- Ta₂Nb₂CN₃ (I4/mmm): PBEsol N(E) within ~0.2 eV of EF 0.447 states/eV per atom
- Sr2PbNbO6 (P4/mmm): PBEsol N(E) within ~0.2 eV of EF 0.085 states/eV per atom
- KBiNb₂O₆ (Pmm2): PBE N(E) within ~0.2 eV of EF 0.364 states/eV per atom
- InGaNSb (Pmm2): PBEsol (remark: doubtful) N(E) within ~0.2 eV of EF 0.300 states/eV per atom
- WReS2Se2 (P3m1): PBE N(E) within ~0.2 eV of EF 0.480 states/eV per atom
- Mo₃Re₇ (P3m1): PBEsol N(E) within ~0.2 eV of EF 0.983 states/eV per atom
- CoAl (R-3m), +1% biaxial strain in the (0001) plane: PBE (remark: doubtful) N(E) within ~0.2 eV of EF 0.861 states/eV per atom
- PbGe₉ (Imm2): PBE (remark: doubtful) N(E) within ~0.2 eV of EF 0.079 states/eV per atom
- Au₃Cu₂Ag₃ (P-4m2), biaxially strained by +3% in the (001) plane: PBE (remark: doubtful: the k-mesh, or the interpolation on it, may be too coarse) N(E) within ~0.2 eV of EF 0.287 states/eV per atom
- Co₃Au (Pm-3m), ε_[111] = +4.5%, uniaxial: r2SCAN N(E) within ~0.2 eV of EF 0.684 states/eV per atom, average Fermi velocity 3.780 10⁵ m/s, near-EF spin polarization -61.84 %, largest on-site spin moment 1.965 μB
- CuSe, sheet, on the lattice of FeSe: PBEsol N(E) within ~0.2 eV of EF 0.625 states/eV per atom
- VPtTe4 (P2/m), at 6 GPa: r²SCAN+rVV10 N(E) within ~0.2 eV of EF 0.404 states/eV per atom, near-EF spin polarization 24.80 %, largest on-site spin moment 1.804 μB